Q: What does DFT-PBEsol give for Sr6HfO8 (space group Fm-3m)?
A: The a is 10.06 Å.